In the lab, Sr2MgWO6 (tetragonal perovskite, I4/m) at ambient pressure shows a = 5.588 Å (298 K). Sr2MgWO6 in I4/m (at 5 GPa) was studied in PBE, where its lattice constant a equals 5.556 Å, its lattice constant c equals 7.971 Å, its density equals 6.470 g/cm³, its mean distance to the nearest neighbour equals 2.074 Å, its shortest distance from W to its first shell of neighbours equals 1.928 Å and its longest distance from W to its first shell of neighbours equals 1.932 Å.
InGeSbTe₄ in I-4m2 was studied in PET-OMAD-S (machine-learned potential), where its energy of formation equals -0.06 eV/atom.